Computed values

O vacancy with 2 N in place of 2 O beside it near the interface of amorphous Al2O3 on β-Ga2O3(-201), β-Ga2O3, 1.1 Å from interface 1; DFT (r2SCAN) (remark: one site in one model; the same calculation in HSE06 missed its lab check); ε(0/-2) − E_VBM(β-Ga2O3): 2.32 eV
an O vacancy near the interface of amorphous SiO2 on β-Ga2O3(-201), 3.1 Å into the amorphous SiO2 from interface 2, at a site bonded to 2 Si; HISS (remark: one site in one model; a metastable level in HSE06; not converged with the cell's size; the same calculation in HSE06 missed its lab check); ε(+1/0) − E_VBM(β-Ga2O3): 2.19 eV